Simulation summary

| crystal | space group | method | result |
|---|---|---|---|
| Y2SeS2 | C2/m, No. 12 | r2SCAN | volumetric mass density 3.956 g/cm³; average distance from each atom to its closest neighbor 2.745 Å; a-axis length 7.000 Å; unit-cell parameter b 11.94 Å; unit-cell edge length c 6.930 Å; ∠(a, c) of the conventional cell 111.5 deg |
| intermetallic MoVAl6 | P4/mmm, No. 123 | PET-MAD-S 1.6 (machine-learned potential) | B0 129 GPa |
| intermetallic ScNb3 | P6_3/mmc, No. 194 | HSE06 | calculated band-gap energy 0.00 eV |
| intermetallic AuBiIn | F-43m, No. 216 | PET-OMat-S (machine-learned potential) | elastic stiffness c11 63.23 GPa; elastic stiffness c12 61.73 GPa; elastic stiffness c44 -4.57 GPa |